{"formula": "GdPt4In", "sg": "F-43m", "xc": "PBEsol+U", "mean density of states in a window of roughly ±0.2 eV centred on EF [states/eV per atom]": 0.550, "spin polarization near the Fermi level [%]": 6.57, "largest atomic spin magnetic moment [μB]": 6.893}
{"formula": "TiCoNi2Al2", "sg": "Amm2", "case": "+1.6% axial strain along [010] at fixed cross-section", "xc": "LDA", "mean density of states in a window of roughly ±0.2 eV centred on EF [states/eV per atom]": 0.662}
{"formula": "NbWCo4", "sg": "F-43m", "xc": "GGA-PBE", "mean density of states in a window of roughly ±0.2 eV centred on EF [states/eV per atom]": 1.671, "spin polarization near the Fermi level [%]": -8.06, "largest atomic spin magnetic moment [μB]": 0.202}
{"formula": "Ni2OSI2", "sg": "Pmm2", "xc": "r²SCAN", "mean density of states in a window of roughly ±0.2 eV centred on EF [states/eV per atom]": 0.507}
{"formula": "TiMo5", "sg": "P4/mmm", "case": "uniaxially strained by +2% along [100]", "xc": "GGA-PBE", "remark": "doubtful: the k-mesh, or the interpolation on it, may be too coarse", "mean density of states in a window of roughly ±0.2 eV centred on EF [states/eV per atom]": 0.563}
{"formula": "Pd2Pt3", "sg": "R-3m", "case": "in the Pd2Ni3 lattice", "xc": "GGA-PBEsol", "mean density of states in a window of roughly ±0.2 eV centred on EF [states/eV per atom]": 1.397}
{"formula": "PtMoSe2Te2", "sg": "Pm", "xc": "vdW-DF-cx", "mean density of states in a window of roughly ±0.2 eV centred on EF [states/eV per atom]": 0.698}
{"formula": "Ta3Nb2C5", "sg": "C2/m", "case": "+1.2% biaxial strain in the (010) plane", "xc": "AM05", "mean density of states in a window of roughly ±0.2 eV centred on EF [states/eV per atom]": 0.338}